Computed values

According to r²SCAN+SOC, a (100)-oriented surface of TaMo (P4/nmm) (8.0 Å film) (remark: doubtful: it includes the strain energy of another functional's geometry) has a surface energy of 3.48 J/m².
According to WC, a (010)-oriented surface of TiMo (Pmmn) (4.7 Å film) has a density of states within about 0.2 eV of the Fermi level of 1.144 states/eV per atom.
At the MACE-MPA-0 (machine-learned potential) level, palladium replacing silver in Au5Ag (Cmmm) (1 in 6) shows a substitution energy of -0.16 eV.
At the DFT (r2SCAN) level, Ag2Zn2TeO6 (C2/m) shows a median energy of the optical transitions of 7.775 eV.
According to DFT (r2SCAN), a (100) thin film of Ti2NbC (about 10 Å thick (on the ordered crystal's own axes), with Cr for the outermost Ti) (remark: doubtful) has a work function of 4.23 eV.
At the DFT (r2SCAN) level, a neutral Hg vacancy (site 4 of 5) in CdHg5Te6 (P3m1) (36-atom cell, from the pure elements) (remark: doubtful) shows a formation energy of 1.59 eV.
At the DFT (r2SCAN) level, a (010)-oriented surface of Co2Pt2NiAl (C2/m) (3.7 Å film) shows a surface energy of 2.06 J/m².
At the DFT (LDA) level, a (10-10)-oriented surface of YSc2Pd4In (R-3m) (5.4 Å film) shows a work function of 3.34 eV.